Calculated properties

Calculations on a Ga vacancy with added 3 H near the interface of Al2SiO5 on GaN(0001) (distance from interface 1 3.5 Å, within GaN, (0001) Ga-face in contact with Al2SiO5) with r²SCAN (remark: one site in one model; the defect moves or rebonds away from this site; includes a wider rearrangement of the stack; an unsure charge correction; its depth differs with its charge; not checked against measurements) yield an EB (positive = exothermic binding) from 3 atomic H, same charge +4 on both sides of the reaction of 10.59 eV, an EB (positive = exothermic binding) from 3 atomic H, same charge +3 on both sides of the reaction of 9.70 eV, an EB (positive = exothermic binding) from 3 atomic H, same charge +2 on both sides of the reaction of 9.51 eV and a binding energy relative to 3 atomic H (positive if bound), EF = 0 at the GaN VBM of 11.89 eV.